r2SCAN gives Sc3HfN4 (space group Cmmm) an electron-phonon coupling constant λ of 0.268 and an electrons' mean free path at 300 K of 17.16 nm.

r2SCAN predicts that CoIn2 (space group P4/mmm) has a formation energy of 0.0 eV per atom.

PBEsol gives black orthorhombic caesium lead triiodide (+0.5% (001) biaxial strain) a lowest optical phonon at the zone centre (negative if imaginary) of 16.57 cm⁻¹.

r2SCAN predicts that NbPt3 (space group Pm-3m) (fixed NbCo3 cell) has a mean distance to the nearest neighbour of 2.547 Å and a mean distance from the Pt site to its 12 nearest neighbours of 2.547 Å.

r2SCAN+rVV10 gives Ti3Co2Cu (space group P-3m1) a formation energy of -0.3 eV per atom.

PBEsol predicts that CaPtGe (space group Imm2) (under 3 GPa) (remark: without LO-TO splitting) has a highest zone-center phonon of 246 cm⁻¹.

r2SCAN predicts that Ta2W3Mn (space group R-3m) (fixed Ta2V3Mn cell) has a lowest optical phonon at the zone centre (negative if imaginary) of 124.8 cm⁻¹.

r2SCAN predicts that YCo3B2 (space group P6/mmm) (under 10 GPa) has a lowest optical phonon at the zone centre (negative if imaginary) of 177.8 cm⁻¹.